V3Mo (Immm, orthorhombic) was studied in PBEsol, where its density of states within about 0.2 eV of the Fermi level equals 1.276 states/eV per atom, its mean Fermi velocity equals 3.424 10⁵ m/s, its shear modulus (Hill average) equals 42.99 GPa, its Young's modulus (Hill average) equals 121.0 GPa, its Poisson's ratio (Hill average) equals 0.407 and its longitudinal speed of sound in a polycrystal equals 5.978 km/s.
Within r2SCAN, the (100) face of AuCuZn2 (Pmmn, orthorhombic) (11.0 Å thin film) is found to have a density of states within about 0.2 eV of the Fermi level of 0.320 states/eV per atom.
The (110) surface of Ti4AuZn (P4/mmm) (8.5 Å film) was studied in HSE06, where its density of states within about 0.2 eV of the Fermi level equals 0.785 states/eV per atom.
Within HSEsol, the (100) surface of Sb5Se5S2 (C2/m) (6.6 Å film) (remark: doubtful) is found to have a density of states within about 0.2 eV of the Fermi level of 0.225 states/eV per atom.